DFT results

Formula	Symmetry	Theory	Remark	ΔH_mix relative to Ga2AlBSb4 (P-42m) and In2AlBSb4 (P-42m) [meV/atom]
AlBGaInSb4	P222, no. 16	DFT (LDA)	doubtful: it includes the strain energy of another functional's geometry	7.525